Formula  Symmetry  Case  Functional  Remark  Result  observed
GaAlN2  F-43m  -  r²SCAN  doubtful: it includes the strain energy of another functional's geometry  energy relative to the P-4m2 ordering 5.896 meV/atom  -
ZrNI  R-3m  -0.5% biaxial strain in the (0001) plane  rev-vdW-DF2  -  calculated energy gap 0.64 eV  -
rhombohedral Bi4SeTe5  R-3m, No. 166  -  rev-vdW-DF2  -  V/N 33.8 Å3/atom  -
BiSbTe3  -  freestanding sheet  PBE+D3  -  calculated Eg (direct) 1.035 eV  -
zinc-blende AlP  -  -  PBE+D3(BJ)  -  V/N 20.5 Å3/atom  -
orthorhombic SnSi2O6  C222, No. 21  -  GGA-PBEsol  -  formation energy -2.31 eV/atom  -
orthorhombic TlFeVF6  Imma, No. 74  -  PBE+U  -  maximum spin magnetic moment on a single atom 3.780 μ_B  -
GeSe  -  freestanding sheet, +3.2% biaxial strain in its plane  GGA-PBEsol  -  average nearest-neighbor distance ⟨dNN⟩ 2.496 Å; thickness excluding van der Waals radii 2.571 Å; minimum first-shell distance around Se 2.496 Å; d_max from Se to its first coordination shell 2.683 Å  -
orthorhombic Cr2Cl3I3  Amm2, No. 38  on the lattice of Ti2Cl3I3  HSE03  -  calculated energy gap 1.62 eV  -
Heusler LiAg2Sn  Fm-3m, No. 225  -  LDA+SOC  -  electronic DOS in a window of about ±0.2 eV centered on the Fermi energy 0.245 states/eV per atom; average Fermi velocity 11.30 10⁵ m/s  -
monoclinic GeSi2O6  C2, No. 5  -  PET-OMat-S (machine-learned potential)  -  V/N 13.6 Å3/atom  -
tetragonal ZrSe2  P42/nmc, No. 137  -  r²SCAN  -  formation energy -1.29 eV/atom  -
rhombohedral Ag2VNbO6  R3, No. 146  on the lattice of Ag2TaNbO6  GGA-PBE  -  average nearest-neighbor distance ⟨dNN⟩ 1.930 Å; average distance from the V site to its 6 nearest neighbors 1.986 Å  -
tetragonal GeBi2Te4  I-4m2, No. 119  -  PW91  doubtful: it includes the strain energy of another functional's geometry  formation energy -0.05 eV/atom  GeBi2Te4 (R-3m): formation enthalpy -114 kJ/mol
PbSrTi2O6  P4mm  -3% uniaxial strain along [110]  GGA-PBE  -  V/N 13.3 Å3/atom  -
tetragonal Eu2ZrTiO6  P4/mmm, No. 123  -  LAK  -  net spin moment 1.40 Bohr magnetons per atom  -